formula	space group	method	remark	result
HgNiF6	R-3	r2SCAN+rVV10	-	net moment 0.00 μB per atom
Nb5Ti14O4N17	P-1	r2SCAN meta-GGA	-	energy of formation -1.92 eV per atom
(12-32) RuAl3O6 surface	R-3c	r2SCAN meta-GGA	-	surface energy 2.10 J/m²
(211) kesterite SnBeCu2Se4 surface	-	r2SCAN meta-GGA	may be polar	surface energy 0.50 J/m²